Computed values

Task: estimate the DFT (r2SCAN) result for an In atom (bonded to 6 O; to 5 O without the defect; 3.79 Å from the defect) at interstitial H (charge -1; as a hydroxyl; nearest metals Zn at 2.4 Å, Ga at 2.5 Å, Ga at 2.5 Å, Ga at 2.6 Å and Zn at 3.3 Å) in amorphous oxide with a metal composition of In:Ga:Zn = 2:1:3 (remark: such values missed their lab check, which had only other elements; a learned potential made the glass; metals trap two of the electrons, and in HSE06 such forms are almost never as stable as charge +1; includes a lasting rearrangement of the glass).
Answer: ¹¹⁵In NMR quadrupolar coupling parameter C_Q 206 MHz and EFG asymmetry parameter η 0.26

Task: estimate the DFT (r2SCAN) result for an In atom (bonded to 5 O; 3.88 Å from the defect) at an O vacancy holding one H (charge +1; as H on metal; the missing O was bonded to 2 In and 1 Zn; nearest metals Zn at 1.9 Å, In at 2.2 Å, In at 2.6 Å, Zn at 2.7 Å and In at 3.3 Å) in amorphous In-Zn mixed oxide with a molar In-to-Zn ratio of 5:1 (remark: such values missed their lab check, which had only other elements; a learned potential made the glass; includes a lasting rearrangement of the glass; the sign means little, as η is near 1).
Answer: ¹¹⁵In NMR quadrupolar coupling parameter C_Q -194 MHz and EFG asymmetry parameter η 0.97

Q: What does DFT (r2SCAN) give for an In atom (bonded to 5 O; 3.98 Å from the defect) at an O vacancy holding one H (charge -1; as H on metal; the missing O was bonded to 1 In and 3 Zn; nearest metals Zn at 1.7 Å, Zn at 1.9 Å, In at 2.0 Å, Zn at 2.1 Å and Zn at 3.3 Å) in amorphous oxide with a metal composition of In:Ga:Zn = 3:1:2 (remark: such values missed their lab check, which had only other elements; a learned potential made the glass; it may ionize in a larger cell; metals trap two of the electrons, and in HSE06 such forms are almost never as stable as charge +1)?
A: The ¹¹⁵In NMR quadrupolar coupling parameter C_Q is 254 MHz and the EFG asymmetry parameter η is 0.23.

Task: estimate the r2SCAN with semicore states result for an In atom (bonded to 6 O at 2.07 to 2.43 Å) in amorphous oxide with a metal composition of In:Ga:Zn = 3:2:1 (defect-free, melt-quenched sample 8) (remark: such values missed their lab check, which had only other elements; a learned potential made the glass).
Answer: ¹¹⁵In NMR quadrupolar coupling parameter C_Q 209 MHz

Task: estimate the LAK on r2SCAN geometries result for an In atom (bonded to 6 O at 2.14 to 2.36 Å) in amorphous In-Ga mixed oxide with a molar In-to-Ga ratio of 1:2 (defect-free, melt-quenched sample 4) (remark: such values missed their lab check, which had only other elements; a learned potential made the glass; the sign means little, as η is near 1).
Answer: ¹¹⁵In NMR quadrupolar coupling parameter C_Q 96 MHz

Q: What does DFT (r2SCAN) give for an In atom (bonded to 5 O; 3.48 Å from the defect) at interstitial H (charge -1; as a hydroxyl; nearest metals In at 2.4 Å, In at 2.6 Å, In at 2.8 Å, In at 2.8 Å and In at 3.5 Å) in amorphous In-Ga mixed oxide with a molar In-to-Ga ratio of 3:1 (remark: such values missed their lab check, which had only other elements; a learned potential made the glass; it may ionize in a larger cell; metals trap two of the electrons, and in HSE06 such forms are almost never as stable as charge +1; includes a lasting rearrangement of the glass)?
A: The ¹¹⁵In NMR quadrupolar coupling parameter C_Q is 235 MHz and the EFG asymmetry parameter η is 0.89.

Q: What does LAK on r2SCAN geometries give for an In atom (bonded to 5 O at 2.03 to 2.18 Å) in amorphous In-Ga mixed oxide with a molar In-to-Ga ratio of 2:1 (defect-free, melt-quenched sample 4) (remark: such values missed their lab check, which had only other elements; a learned potential made the glass)?
A: The ¹¹⁵In NMR quadrupolar coupling parameter C_Q is -220 MHz.

Task: estimate the r2SCAN with semicore states result for an In atom (bonded to 6 O at 2.10 to 2.40 Å) in amorphous In-Zn mixed oxide with a molar In-to-Zn ratio of 2:1 (defect-free, melt-quenched sample 5) (remark: such values missed their lab check, which had only other elements; a learned potential made the glass).
Answer: ¹¹⁵In NMR quadrupolar coupling parameter C_Q 125 MHz